TASK gives a C dangling bond (backed by three Si) near the interface of SiO2 on 4H-SiC(1-100) (1.4 Å into the 4H-SiC from interface 2) (remark: one site in one model; the same calculation in HSE06 failed its lab check) an E_t − E_v (0/-1), 4H-SiC of 1.28 eV.